GW (G0W0 from PBEsol) run on ScGaN2 in P-4m2, +3% uniaxial strain along [100] finished: computed band gap = 2.86 eV